Calculated properties

| crystal | space group | case | functional | remark | result | expt. |
|---|---|---|---|---|---|---|
| TlPF6 | R-3m, no. 166 | lead-on-thallium substitution (Pb_Tl), 1 in every 4 substituted | PBEsol | - | unit-cell parameter a 5.433 Å; lattice parameter c 14.31 Å; average distance from the impurity site to the 12 nearest atoms 3.081 Å; ΔV_atom/V_atom -0.153 % | - |
| Th4As3PTe4 | I-42m | - | r2SCAN | - | volumetric mass density 8.552 g cm⁻³; mean distance to the closest neighbouring atom 3.087 Å; unit-cell parameter a 6.108 Å; lattice parameter c 17.64 Å; average distance d_avg from As to the 8 nearest atoms 3.038 Å; average distance d_avg from P to the 8 nearest atoms 3.020 Å | - |
| WHfO5 | Pm, no. 6 | - | rSCAN | - | harmonic average of the effective mass of holes over crystal directions 2.199 m_0 | - |
| Ni3Pt2Co | C2/m, no. 12 | - | PBE | - | ΔEf -0.05 eV atom⁻¹ | - |
| NiFeB2(010) | Pmc2_1, no. 26 | t_film = 11.7 Å | PBEsol | - | D(E) averaged from about 0.2 eV below to about 0.2 eV above EF 0.514 states/eV per atom; degree of spin polarisation around EF -22.63 %; largest atomic spin magnetic moment 1.198 μB | - |
| As2S3 | P-1, no. 2 | - | LDA | doubtful: it includes the strain energy of another functional's geometry | ΔEf -0.17 eV atom⁻¹ | As2S3 (orpiment, P21/c): formation enthalpy = -91.6 kJ/mol, or -0.19 eV/atom (298.15 K) |
| BiSbSeTe2 | R3m, no. 160 | nanosheet, 2L | PBE0@PBE | doubtful | CBM depth below vacuum 3.78 eV | - |
| MoZnBa2O6(110) | Fm-3m, no. 225 | t_film = 11.6 Å | WC | - | valence band maximum below the vacuum level 5.31 eV | - |